Compound; Symmetry; Case; Functional; Result
Zn₂₃Be₈SnTe₃₂; P-42m; -; HSEsol; heat of formation -0.51 eV per atom
CrB-type niobium monoboride(111) slab; Cmcm; -; r²SCAN; γ_surf 3.14 J m-2
K₃NaFe₂O₈; C2/c; -; r²SCAN; "rigidity modulus 21 GPa; modulus of elasticity 52 GPa"
Tl2WO4; I4/mmm; -; r²SCAN; average volume per atom 16.5 A^3/atom
Pd₇InBi₁₃(21-31) slab; R3; -; r²SCAN; "adsorption energy of COOH calculated with the r²SCAN functional -0.44 eV; adsorption energy of HCOO calculated with the r²SCAN functional -1.33 eV; r2SCAN adsorption energy difference (COOH minus HCOO) 0.89 eV"
Y₂CdGa₃Ge(11-3) slab; P2₁/m; -; r²SCAN; workfunction 4.02 eV
Cu₉O₈(O₂); P-1; -; r2SCAN+U+rVV10; heat of formation -0.70 eV per atom
BiInHf₂O₈; P2; -; HSE; calculated band gap 2.91 eV
RbInO2; C2/c; -; r²SCAN; heat of formation -1.55 eV per atom
Zr6SiSb2; Immm; -; r²SCAN; heat of formation -0.76 eV per atom
α-lithium aluminum oxide; R-3m; oxygen-site fluorine; the study of a defect in HSE06 (on r2SCAN's structures); "dopant donor ionisation energy from the conduction-band edge calculated with HSE06 1.64 eV; E_A − E_VBM of the defect (HSE06) 6.77 eV; HSE06-calculated depth ΔE of the deepest defect level from the closer of E_c and E_v 1.64 eV"
YSn₂O₃Cl; P4/nmm; -; HSE; calculated minimum direct band gap 2.65 eV